DFT results

Calculations on the etch step NF3(g) → F (on 1 Ga) + NF2 (on 1 P) (NF3 breaking its N-F bond) on unpassivated GaP(110) surface (cell area 1.25 nm²) with RPBE//r²SCAN+rVV10 (remark: not checked against measurements) yield a reaction barrier with respect to the adsorbed reactant of 0.22 eV, a transition-state energy vs. reactants at infinite separation of 0.44 eV, a reverse reaction barrier of 2.01 eV and an effective activation energy Ea,eff (largest uphill climb from any state to a later one) of 0.44 eV.
Calculations on the F(O)–Ta(Hf) center in HfZrO4 (Pc) (polar orthorhombic phase, Hf and Zr in alternate (001) planes, charge -1, spin 1/2, on the O site with 2 Hf and 2 Zr at a mean 2.19 Å, about C1 symmetry, nucleus: O with 1 Hf at 2.09 Å, 1 Ta at 2.09 Å and 1 Zr at 2.13 Å, 2.09 Å from the atom with the most spin) with PBEsol on HSE06 geometries (remark: this charge is never the stable one) yield a Fermi contact hyperfine coupling a_iso of ¹⁷O of -8.49 MHz, an axial component of the ¹⁷O hyperfine tensor, (A∥ − A_iso)/2 of -5.56 MHz, an electric quadrupole interaction constant eQV_zz/h of O-17 of 2.25 MHz and a spin-up minus spin-down electron count in the atom's Voronoi cell of 0.066 electrons.
Calculations on SiBr4 adsorbed at the bare (-111) face of monoclinic ZrO2 (coverage 0.75 per nm², reacted: split into SiBr3 (on O and Zr) and Br (on Zr), 1 Br-Si bond opened) with HSE06-D3//r²SCAN+rVV10 (remark: not checked against measurements; other products may be lower) yield a reactive adsorption energy from the gas (negative if exothermic) of -3.49 eV.
Calculations on randomly placed V atoms on Ti sites in TiSi2 (Fddd) (11.9 per 100 lattice sites, or 36% of the Ti sites) with r²SCAN on PBEsol geometries yield a DOS at EF of 0.22 states/(eV atom).
Calculations on an adsorbed Ag monomer on the p(2×2) buckled-dimer phase of clean Si(100) with transition-state theory on r²SCAN+rVV10 (remark: this method missed its lab check on barriers) yield a single-path hopping rate in the most favourable direction at 25 °C of 14000 s⁻¹, a single-path hopping rate in the most favourable direction at 100 °C of 750000 s⁻¹, a single-path hopping rate in the most favourable direction at 250 °C of 6.9e+07 s⁻¹ and a single-path hopping rate in the most favourable direction at 400 °C of 8.5e+08 s⁻¹.
Calculations on subsurface interstitial Cl under the Mo(100) surface (1.3 Cl atoms/nm², most stable site 2.15 to 4.3 Å deep) with rev-vdW-DF2 (remark: metastable, as a structure with a displaced host atom lies over 1 eV lower) yield a frequency ν of the softest of the three localized Cl modes with the host held fixed of 217 cm-1, a second lowest of the three Cl normal-mode frequencies in a rigid host of 445 cm-1 and a Cl local vibrational mode (LVM) frequency, highest of three, host frozen of 470 cm-1.
With r²SCAN+rVV10, we obtain for the reaction AlMe3 → AlMe2* + Me* (dissociative adsorption) on monolayer MoS2, with one top S in 16 missing (surface supercell of 1.40 nm²) a zero-point energy correction to the adsorption energy before reaction of 0.00 eV.
With HSE06, we obtain for the C(Si)–C(Si) center in β-Si3N4 (M_tot = 0 μ_B at q = 0, M_tot = 1 μ_B at q = -1, metastable state at q = -1) (remark: one charge is never the lowest (negative U); the pair isn't bound at some charges) a (-/0) thermodynamic transition level above the valence band edge of 3.79 eV and a (-/0) thermodynamic transition level below the conduction band edge of 1.97 eV.
Calculations on an O atom (bonded to 1 Ga and 3 Zn; 2.75 Å from the defect) at interstitial H (charge -1; as H on metal; nearest metals Zn at 1.7 Å, Zn at 1.7 Å, Ga at 2.6 Å, Ga at 3.0 Å and Zn at 3.4 Å) in gallium zinc oxide (amorphous, 1 Ga per 1 Zn) with LAK on r²SCAN geometries (remark: such values missed their lab check; a learned potential made the glass; the structure isn't a minimum in HSE06; usually not the lowest form at this charge) yield a ¹⁷O quadrupole coupling C_Q (eQV_zz/h) of -1.49 MHz.
With ωB97M-V/SMD//B3LYP-D4, we obtain for the rupture of the Ti–N linkage of TiF3-NHTi(OH)3, a molecular model of the oxidised titanium nitride surface, by the F⁻ anion in aqueous medium (3 added explicit waters, c(etchant) = 1 mol/L, via initial addition of the new group to the metal) (remark: this method missed its lab check; the change with temperature is unreliable; the metal has fewer neighbors than in many solids, so may react far more easily than its film; the metal may hold too few waters; ωB97M-V's barriers on metals are below measured ones; forms with a further bridge, which can be much lower, were left out) a Gibbs free energy of activation ΔG‡ at 80 °C for the greatest climb from the reactants or any previously reached minimum of 35.3 kJ/mol and a log10 of the Eyring rate constant per bond (s⁻¹) at 80 °C and 1 M etchant of 7.7.
With r²SCAN+rVV10//rev-vdW-DF2, we obtain for the reaction Ru(C6H6)(tmm)* → Ru(CH2C(CH)CH2)(C6H6)* + H* on Ru(0001) precovered with 3.1 tmm per nm² (1.59 nm² cell, tmm: trimethylenemethane) (remark: the same calculation in rev-vdW-DF2 missed its lab check on clean surfaces' barriers) a transition-state energy relative to the adsorbed reactant of 2.16 eV and an apparent activation energy relative to the gas-phase reactant of 1.52 eV.
With HSE06-D3(BJ)//r²SCAN+rVV10, we obtain for the reaction Zn* + 2 Cl* + SMe2(g) → Zn vacancy + ZnCl2(SMe2)(g) at a top Zn atom (originally bonded to 4 Cl) on δ-ZnCl2 cut to expose its (100) plane (cell area 1.82 nm²) (remark: not checked against measurements) an overall energy of reaction per atom etched of 1.79 eV.
Calculations on an ordered monolayer of the carboxylic acid C5H10O2 (R-COOH → RCOO* + H*, R = butyl, H* on a surface anion) on pristine (110) face of RuO2 (1-molecule cell, 2.55 molecules/nm²) with optB88-vdW on rev-vdW-DF2 geometries (remark: not checked against measurements; r2SCAN+rVV10's magnetism here may be an artefact; noisy by about 0.05 eV) yield a bare-surface work function Φ0 of 5.75 eV.
With r²SCAN+rVV10, we obtain for a top Co atom (originally bonded to 5 F) carrying 1 CH3 (the surface has 1 F fewer) on CoF2 (110) (cell area 1.25 nm²) a Bader charge q of the cobalt atom of 1.40 e, a summed ligand Bader charge of -0.46 e, a Co atom outward displacement of 0.02 angstrom, a shortest Co–surface bond length of 1.98 angstrom and a number of surface bonds retained by the Co atom of 4.
Calculations on the reaction Ga-O + NH3 → Ga-NH2 + H-O of one molecule with one Ga-O bond in Ga2O3 in the amorphous state (for one representative 1.88 Å Ga–O bond, attacked Ga coordinated by 4 O, leaving O by 3 Ga, at 123° and 136° to the breaking bond) with transition-state theory on r²SCAN+rVV10 (remark: not checked against measurements; a learned potential made the glass; other bonds change too; the search is unsure in glasses with a metal; the attacked bond doesn't fully break; no tunnelling or back reaction) yield a log10 of the reaction rate per bond in s⁻¹ at 400 °C, in equilibrium with the gas at 1 bar of -10.4 and a log10 of the reaction rate per bond in s⁻¹ at 900 °C, in equilibrium with the gas at 1 bar of -4.0.
With HSE06-D3(BJ)//r²SCAN+rVV10, we obtain for a neutral Sb atom on N's site in clean AlN(11-20) (1.07 nm² cell) (remark: includes a rearrangement of the surface; its k-points omit Γ, so the gap may be too wide) a calculated gap of the thin slab with its surface states (with Sb in the third atomic layer) of 3.15 eV, a highest occupied level of the slab (with Sb in the third atomic layer, relative to vacuum) of -5.13 eV, a lowest unoccupied level of the slab (with Sb in the third atomic layer, relative to vacuum) of -1.98 eV, a calculated gap of the thin slab with its surface states (with Sb in the fourth atomic layer) of 3.17 eV, a highest occupied level of the slab (with Sb in the fourth atomic layer, relative to vacuum) of -5.00 eV and a lowest unoccupied level of the slab (with Sb in the fourth atomic layer, relative to vacuum) of -1.82 eV.
Calculations on the band of the antisymmetric C-H stretch of CH3 bonded to two Al (the lower in wavenumber of 2 such; one mode per cell) at the reacting site after the step O-SiMe3* + Al2Me6 → O-Al2Me5* + SiMe4 (earlier: SiMe3(NMe2) binds at O-H and loses NMe2 as HNMe2) on α-cristobalite SiO2(101) with 4.9 single silanols per nm² (1.6 nm² cell) with PBEsol (remark: the product may have lower forms) yield a mean internuclear distance r of the bonds taking part in the stretch of 1.106 angstrom.
Calculations on a Zn atom (with a share of the trapped electrons; neighbours O at 2.04, 2.05 and 2.07 Å; nearest metal Ga at 2.42 Å; 5.19 Å from the defect) at interstitial H (charge -1; as a hydroxyl; nearest metals Ga at 2.4 Å, Ga at 2.6 Å, Ga at 2.8 Å, Ga at 2.9 Å and Ga at 3.1 Å) in amorphous Ga-Zn oxide (Ga:Zn = 2:1) with r²SCAN (remark: not checked against measurements; a learned potential made the glass; metals trap two of the electrons; without the cell's charged background, about 0.2 eV higher per unit of positive charge; with the core hole its sign may differ) yield an initial-state Zn 1s core-level shift (CLS) from the mean Zn binding energy in the defect-free film of 0.43 eV and a defect-induced initial-state shift in the Zn 1s binding energy of the same atom of 0.26 eV.
Calculations on Mg diffusion by exchange with a vacancy in Mo2C (Pbcn) (on the Mo site, paired with a V_Mo, axes a < c < b) with RPBE on r²SCAN geometries (remark: not checked against measurements) yield an impurity–vacancy binding energy (positive if attractive) of 0.22 eV.
With PBEsol, we obtain for diffusion of the pair of substitutional Mn and a vacancy on Al sites along the (211) twin boundary in θ-CuAl2 (remark: not checked against measurements; may depend on the cell's width; a lower path may exist) a migration barrier along [01-1] of 0.85 eV, an in-plane diffusion barrier ⊥ [01-1] of 0.85 eV, a migration barrier along the easiest direction, referenced to bulk of 0.08 eV and a migration barrier in the easiest direction minus the bulk's, plus the segregation energy of -0.60 eV.
Calculations on the reaction Ba* + 2 F* + PMe3(g) → Ba vacancy + BaF2(PMe3)(g) at a top Ba atom (originally bonded to 7 F) on BaF2(111) (1.48 nm² cell) with RPBE//r²SCAN+rVV10 (remark: not checked against measurements) yield an overall energy of reaction per atom etched of 3.96 eV.
With HSE06 on r²SCAN geometries, we obtain for a Ga atom (bonded to 5 O; 3.95 Å from the defect) (the lower in coupling of 2 such) at an O vacancy holding one H (charge -1; as H on metal; the missing O was bonded to 3 Ga; nearest metals Ga at 1.8 Å, Ga at 1.8 Å, Ga at 2.6 Å, Ga at 3.4 Å and Ga at 3.5 Å) in indium gallium oxide (amorphous, 1 In per 5 Ga) (remark: such values missed their lab check; a learned potential made the glass; metals trap two of the electrons, and in HSE06 such forms are almost never as stable as charge +1; includes a lasting rearrangement of the glass) a ⁷¹Ga C_Q of -14.4 MHz.
Calculations on Sc diffusion by exchange with a vacancy in VN (P-6m2) (replacing vanadium, with a vanadium-site vacancy as its partner) with r²SCAN (remark: not checked against measurements; a structure wasn't relaxed in its final electronic state; activation energies built on it missed their lab check) yield a migration barrier within the (001) plane of 2.50 eV, an upper bound on the migration barrier for three-dimensional diffusion of 2.87 eV and a highest saddle-point energy for solute jumps, relative to the most stable solute–vacancy pair of 1.20 eV.
With HSE06, we obtain for the Zr(Al)–H(i) center in corundum (Al2O3) (charge -1, spin 1/2, about C1 symmetry, nucleus: Al with 6 O at 1.83 to 1.98 Å, 3.66 Å from the atom with the most spin) (remark: the isotropic part lacks core polarization) a principal ²⁷Al hyperfine coupling of smallest magnitude of 9.16 MHz, an intermediate-magnitude principal component of A(²⁷Al) of 9.32 MHz and a largest-magnitude principal value of the ²⁷Al hyperfine tensor of 11.1 MHz.